Simulation summary

Formula  Space group  System  Functional  Remark  Result  measured
ZnInAsSe  R3m  +4.5% biaxial strain in the (0001) plane  r2SCAN meta-GGA  -  lowest photon energy hν with α ≥ 10 μm⁻¹ 1.897 eV; optical reflectance for 589 nm light 30.00 %; refractive index at a wavelength of 589 nm 3.325; absorption index k at 589 nm 0.542; refractive index at a wavelength of 193 nm 1.685; absorption index k at 193 nm 2.086  -
cesium germanium bromide (CsGeBr3)  P4/mmm  -  DFT (PBEsol)  doubtful: the k-mesh, or the interpolation on it, may be too coarse  lowest photon energy hν with α ≥ 10 μm⁻¹ 1.460 eV; optical reflectance for 589 nm light 29.56 %; refractive index at a wavelength of 589 nm 2.867; absorption index k at 589 nm 1.152  -
MoPb3O6  C2/m  -3% biaxial strain in the (001) plane  r2SCAN meta-GGA  -  lowest photon energy hν with α ≥ 10 μm⁻¹ 2.354 eV; optical reflectance for 589 nm light 29.78 %; refractive index at a wavelength of 589 nm 3.394; absorption index k at 589 nm 0.161; refractive index at a wavelength of 193 nm 1.893; absorption index k at 193 nm 1.266  -
LiSeAsS  Cm  +1% biaxial strain in the (100) plane  DFT-LDA  -  lowest photon energy hν with α ≥ 10 μm⁻¹ 0.554 eV; optical reflectance for 589 nm light 50.98 %; refractive index at a wavelength of 589 nm 2.511; absorption index k at 589 nm 2.857; refractive index at a wavelength of 193 nm 2.028; absorption index k at 193 nm 1.807  -
SnHfPb2O6  P4/mmm  -  TASK  -  lowest photon energy hν with α ≥ 10 μm⁻¹ 4.849 eV; optical reflectance for 589 nm light 14.42 %; refractive index at a wavelength of 589 nm 2.224; absorption index k at 589 nm 0.000; refractive index at a wavelength of 193 nm 2.208; absorption index k at 193 nm 1.345  -
SnRaLiNaTe4  I-4  -  DFT (PBEsol)  -  lowest photon energy hν with α ≥ 10 μm⁻¹ 1.886 eV; optical reflectance for 589 nm light 37.93 %; refractive index at a wavelength of 589 nm 3.636; absorption index k at 589 nm 1.393; refractive index at a wavelength of 193 nm 1.300; absorption index k at 193 nm 1.940  -
silver metavanadate (AgVO3)  C2/m  on the lattice of AgTaO3  HSE06 hybrid DFT  -  lowest photon energy hν with α ≥ 10 μm⁻¹ 3.582 eV; optical reflectance for 589 nm light 18.11 %; refractive index at a wavelength of 589 nm 2.482; absorption index k at 589 nm 0.000; refractive index at a wavelength of 193 nm 2.070; absorption index k at 193 nm 1.037  -
anorpiment (arsenic trisulfide)  -  at 0.5 GPa  HSE06+D3(BJ)  -  lowest photon energy hν with α ≥ 10 μm⁻¹ 3.266 eV; optical reflectance for 589 nm light 22.42 %; refractive index at a wavelength of 589 nm 2.799; absorption index k at 589 nm 0.000; refractive index at a wavelength of 193 nm 2.364; absorption index k at 193 nm 1.962  As2S3 (amorphous) at ambient pressure: refractive index 2.4 (fiber glass)
Sc6TeO12  R-3  at 12 GPa  TM  -  lowest photon energy hν with α ≥ 10 μm⁻¹ 5.034 eV; optical reflectance for 589 nm light 14.21 %; refractive index at a wavelength of 589 nm 2.210; absorption index k at 589 nm 0.000; refractive index at a wavelength of 193 nm 2.856; absorption index k at 193 nm 1.040  -
Sc2MnTeO8  Cmmm  spins ferromagnetic  TPSSh  -  lowest photon energy hν with α ≥ 10 μm⁻¹ 3.334 eV; optical reflectance for 589 nm light 16.05 %; refractive index at a wavelength of 589 nm 2.337; absorption index k at 589 nm 0.002; refractive index at a wavelength of 193 nm 2.068; absorption index k at 193 nm 0.846  -
SbAlO3  R3m  -  Hartree-Fock  -  lowest photon energy hν with α ≥ 10 μm⁻¹ 11.24 eV; optical reflectance for 589 nm light 7.080 %; refractive index at a wavelength of 589 nm 1.725; absorption index k at 589 nm 0.000; refractive index at a wavelength of 193 nm 1.823; absorption index k at 193 nm 0.000  -
PbSn3O8  Pm  +2% biaxial strain in the (001) plane, other dimensions held  DFT-LDA  -  lowest photon energy hν with α ≥ 10 μm⁻¹ 2.077 eV; optical reflectance for 589 nm light 20.50 %; refractive index at a wavelength of 589 nm 2.547; absorption index k at 589 nm 0.483; refractive index at a wavelength of 193 nm 2.221; absorption index k at 193 nm 0.539  -
YbFCl  P4/nmm  at 12 GPa  r2SCAN meta-GGA  -  lowest photon energy hν with α ≥ 10 μm⁻¹ 8.309 eV; optical reflectance for 589 nm light 8.922 %; refractive index at a wavelength of 589 nm 1.852; absorption index k at 589 nm 0.000; refractive index at a wavelength of 193 nm 2.108; absorption index k at 193 nm 0.002  -
Na2AlH5  P4/mmm  -  HSE06 hybrid DFT  -  lowest photon energy hν with α ≥ 10 μm⁻¹ 5.937 eV; optical reflectance for 589 nm light 6.590 %; refractive index at a wavelength of 589 nm 1.691; absorption index k at 589 nm 0.000; refractive index at a wavelength of 193 nm 2.321; absorption index k at 193 nm 0.575  -
barium hexafluorosilicate (BaSiF6)  R-3  on the lattice of SrSiF6  DFT (PBEsol)  -  lowest photon energy hν with α ≥ 10 μm⁻¹ 8.527 eV; optical reflectance for 589 nm light 3.820 %; refractive index at a wavelength of 589 nm 1.486; absorption index k at 589 nm 0.000; refractive index at a wavelength of 193 nm 1.597; absorption index k at 193 nm 0.000  -
Cu2BeGeS4  Fmm2  -  DFT (PBEsol)  doubtful: it relaxed to a cell whose proportions differ from the given one's by over 8%  lowest photon energy hν with α ≥ 10 μm⁻¹ 1.878 eV; optical reflectance for 589 nm light 26.90 %; refractive index at a wavelength of 589 nm 3.054; absorption index k at 589 nm 0.525; refractive index at a wavelength of 193 nm 2.535; absorption index k at 193 nm 1.775  -
FeRbO6I  P312  at 5 GPa  r2SCAN meta-GGA  -  lowest photon energy hν with α ≥ 10 μm⁻¹ 2.717 eV; refractive index at a wavelength of 589 nm 2.346  -
PICl6  P-42_1m  at 4 GPa  HSE06+D3  -  lowest photon energy hν with α ≥ 10 μm⁻¹ 4.266 eV; optical reflectance for 589 nm light 11.45 %; refractive index at a wavelength of 589 nm 2.023; absorption index k at 589 nm 0.000; refractive index at a wavelength of 193 nm 1.557; absorption index k at 193 nm 0.538  -
SrSbO3  C2/m  -  r2SCAN meta-GGA  -  lowest photon energy hν with α ≥ 10 μm⁻¹ 2.184 eV; optical reflectance for 589 nm light 27.81 %; refractive index at a wavelength of 589 nm 3.215; absorption index k at 589 nm 0.221; refractive index at a wavelength of 193 nm 2.259; absorption index k at 193 nm 0.742  -
carbon disulfide (CS2)  Cmce  -  CAM-B3LYP  -  lowest photon energy hν with α ≥ 10 μm⁻¹ 7.158 eV; optical reflectance for 589 nm light 8.641 %; refractive index at a wavelength of 589 nm 1.833; absorption index k at 589 nm 0.000; refractive index at a wavelength of 193 nm 2.451; absorption index k at 193 nm 0.000  -
selenium dioxide (SeO2)  P4_2/mbc  +6.75% shear strain between [110] and [001]  B3LYP  -  lowest photon energy hν with α ≥ 10 μm⁻¹ 5.765 eV; optical reflectance for 589 nm light 10.91 %; refractive index at a wavelength of 589 nm 1.986; absorption index k at 589 nm 0.000; refractive index at a wavelength of 193 nm 2.903; absorption index k at 193 nm 0.899  unstrained SeO2 (P42/mbc): refractive index 1.76 (at 589 nm)
ScNaTe2  R-3m  -  HSE06 hybrid DFT  -  lowest photon energy hν with α ≥ 10 μm⁻¹ 2.304 eV; optical reflectance for 589 nm light 29.52 %; refractive index at a wavelength of 589 nm 3.378; absorption index k at 589 nm 0.062; refractive index at a wavelength of 193 nm 1.877; absorption index k at 193 nm 1.259  -
MgGaSiN3  Cc  -  DD-r2SCANH  -  lowest photon energy hν with α ≥ 10 μm⁻¹ 6.620 eV; optical reflectance for 589 nm light 11.13 %; refractive index at a wavelength of 589 nm 2.001; absorption index k at 589 nm 0.000; refractive index at a wavelength of 193 nm 2.461; absorption index k at 193 nm 0.127  -
Sr3Sn2GeF18  R32  -  DFT (PBEsol)  -  lowest photon energy hν with α ≥ 10 μm⁻¹ 6.535 eV; optical reflectance for 589 nm light 3.552 %; refractive index at a wavelength of 589 nm 1.464; absorption index k at 589 nm 0.000; refractive index at a wavelength of 193 nm 1.731; absorption index k at 193 nm 0.113  -
Rb2KCu3Bi2  R-3m  -  HSE12  -  lowest photon energy hν with α ≥ 10 μm⁻¹ 2.384 eV; optical reflectance for 589 nm light 30.48 %; refractive index at a wavelength of 589 nm 3.465; absorption index k at 589 nm 0.018; refractive index at a wavelength of 193 nm 1.065; absorption index k at 193 nm 1.571  -
wurtz-stannite CdCu2SiS4  -  at 7.5 GPa  HSE12  -  lowest photon energy hν with α ≥ 10 μm⁻¹ 4.362 eV; optical reflectance for 589 nm light 18.95 %; refractive index at a wavelength of 589 nm 2.542; absorption index k at 589 nm 0.000; refractive index at a wavelength of 193 nm 2.570; absorption index k at 193 nm 1.359  -
Ba3As2S8  P-3m1  -  DFT-LDA  -  lowest photon energy hν with α ≥ 10 μm⁻¹ 2.851 eV; optical reflectance for 589 nm light 22.96 %; refractive index at a wavelength of 589 nm 2.828; absorption index k at 589 nm 0.177; refractive index at a wavelength of 193 nm 2.008; absorption index k at 193 nm 2.073  -
AlGa4CuTe8  P-42m  -  DFT (PBEsol)  -  lowest photon energy hν with α ≥ 10 μm⁻¹ 1.460 eV; optical reflectance for 589 nm light 37.88 %; refractive index at a wavelength of 589 nm 3.878; absorption index k at 589 nm 1.084; refractive index at a wavelength of 193 nm 1.240; absorption index k at 193 nm 2.270  -
AgAlSe2  P-4m2  +1.5% biaxial strain in the (001) plane  HSEsol  -  lowest photon energy hν with α ≥ 10 μm⁻¹ 3.477 eV; optical reflectance for 589 nm light 19.90 %; refractive index at a wavelength of 589 nm 2.606; absorption index k at 589 nm 0.099; refractive index at a wavelength of 193 nm 2.507; absorption index k at 193 nm 1.615  unstrained AgAlSe2 (chalcopyrite, I-42d): refractive index 2.47
AgGaKFrCl6  F-43m  -  TM  -  lowest photon energy hν with α ≥ 10 μm⁻¹ 3.203 eV; optical reflectance for 589 nm light 13.35 %; refractive index at a wavelength of 589 nm 2.148; absorption index k at 589 nm 0.073; refractive index at a wavelength of 193 nm 2.131; absorption index k at 193 nm 0.549  -
Sn3P4  P-43m  +1.6% biaxial strain in the (111) plane  HSE06 hybrid DFT  -  lowest photon energy hν with α ≥ 10 μm⁻¹ 2.202 eV; optical reflectance for 589 nm light 35.02 %; refractive index at a wavelength of 589 nm 3.859; absorption index k at 589 nm 0.378; refractive index at a wavelength of 193 nm 1.542; absorption index k at 193 nm 2.629  -
KCsGe2As2  P3m1  -  SCAN0  -  lowest photon energy hν with α ≥ 10 μm⁻¹ 2.491 eV; optical reflectance for 589 nm light 28.75 %; refractive index at a wavelength of 589 nm 3.307; absorption index k at 589 nm 0.127; refractive index at a wavelength of 193 nm 1.500; absorption index k at 193 nm 2.035  -